{"compound": "Sr2NI", "space_group": "R-3m", "system": "(10-14) surface", "method": "r²SCAN+rVV10", "ionization energy [eV]": 3.5}
{"compound": "spinel ZnIn2O4", "space_group": "Fd-3m, no. 227", "method": "r2SCAN meta-GGA", "formation enthalpy [eV atom⁻¹]": -1.8}